Calculated properties

r2SCAN+SOC predicts that holes in WMoO6 (Amm2) has a Seebeck coefficient at 300 K (doping 1e+18 per cm³) of 727 μV/K, a Seebeck coefficient at 300 K (doping 1e+19 per cm³) of 528 μV/K, a Seebeck coefficient at 300 K (doping 1e+20 per cm³) of 330 μV/K and a Seebeck coefficient at 300 K (doping 1e+21 per cm³) of 136 μV/K.

HSE06+SOC predicts that holes in the valence band of PtP2O6 (Pmna) (remark: The holes are so heavy that they may hop rather than move in bands, which the calculation assumes) has a Seebeck coefficient at 300 K (doping 1e+18 per cm³) of 756 μV/K, a Seebeck coefficient at 300 K (doping 1e+19 per cm³) of 558 μV/K, a Seebeck coefficient at 300 K (doping 1e+20 per cm³) of 359 μV/K and a Seebeck coefficient at 300 K (doping 1e+21 per cm³) of 162 μV/K.

HSE06+SOC predicts that holes in the valence band of SiAsS3 (C2/m) has a Seebeck coefficient at 300 K (doping 1e+18 per cm³) of 612 μV/K, a Seebeck coefficient at 300 K (doping 1e+19 per cm³) of 415 μV/K, a Seebeck coefficient at 300 K (doping 1e+20 per cm³) of 224 μV/K and a Seebeck coefficient at 300 K (doping 1e+21 per cm³) of 66 μV/K.

HSE06+SOC predicts that holes in the valence band of Mg3V2O8 (Cmce) has a Seebeck coefficient at 300 K (doping 1e+18 per cm³) of 657 μV/K, a Seebeck coefficient at 300 K (doping 1e+19 per cm³) of 459 μV/K, a Seebeck coefficient at 300 K (doping 1e+20 per cm³) of 265 μV/K and a Seebeck coefficient at 300 K (doping 1e+21 per cm³) of 96 μV/K.